[PBE+D3(BJ)] orthorhombic TaNbW2Se8 (Pmm2, No. 25), -3.6% biaxial strain parallel to (010): theoretical VBM–CBM gap = 0.0 eV